DFT results

bare AlSb(110) surface, reaction H2O(g) → OH* + H* (dissociative adsorption; OH goes to the Al atom and H to the Sb atom) at two bonded surface atoms (bare Al and bare Sb), 1.61 nm² cell; r2SCAN+rVV10; Bader charge of the reacting Sb atom at the transition state: -1.12 e; Bader charge of the reacting Al atom at the transition state: 2.00 e; Bader charge of the reacting O atom at the transition state: -1.34 e; Bader charge of the reacting H atom at the transition state: -0.03 e